Calculated properties

Within r2SCAN meta-GGA, Zr5Mn4Ni [P4/mmm] is found to have an electric field gradient (EFG) V_zz at nickel nuclei of -2.13 ×10²¹ V/m², an EFG asymmetry parameter η at the Ni site of 0.00, a magnitude of e²qQ/h at the Ni site of 8.36 MHz and a max. NQR freq. (Ni) of 4.18 MHz.